With r2SCAN+D3(BJ), we obtain for ordered K1.5Li1.5Bi (P-6m2, #187) a mean atomic volume of 33 A^3/atom. With DFT (PBE), we obtain for H2MgMoO5 (P-1, #2) (-1% uniaxial strain along [001]) a maximum distance from Mg to its first-shell neighbors of 2.146 Å and an average strain perpendicular to the loading direction of 0.190 %.